formula & symmetry & theory & result \\
\hline
Sm2Rh2In & P4/mbm & r2SCAN meta-GGA & ρ$_{calc}$ 9.42 g cm⁻³; ΔE vs. competing phases 23 meV/atom; electronic DOS g(E$_{F}$) 0.58 per eV per atom \\
trigonal manganese nickel phosphide (MnNi$_{4}$P) & #156 & r2SCAN meta-GGA & ΔE$_{f}$ -0.27 eV per atom \\
KPaF6 & Fm-3m & HSE06 hybrid DFT & calculated bandgap energy 7.03 eV \\
AlZn$_2$CsTe$_4$ & P2 & r2SCAN meta-GGA & ρ$_{calc}$ 4.22 g cm⁻³; energy of cohesion 2.75 eV per atom \\